Q: What does r2SCAN give for As2Ga3N [#156]?
A: The lowest q = 0 optical phonon frequency ν_opt (minus sign if imaginary) is 58.04 cm⁻¹.

Task: estimate the HSE06 result for Pb4MgS5 [R-3m].
Answer: lowest q = 0 optical phonon frequency ν_opt (minus sign if imaginary) 31.79 cm⁻¹

Q: What does PET-MAD-S 1.6 (machine-learned potential) give for Na2GaF5 [P4/mmm]?
A: The lowest q = 0 optical phonon frequency ν_opt (minus sign if imaginary) is -131.5 cm⁻¹.

Task: estimate the HSE06 result for CuSr [#166] (-3% [0001] uniaxial strain).
Answer: lowest q = 0 optical phonon frequency ν_opt (minus sign if imaginary) 71.25 cm⁻¹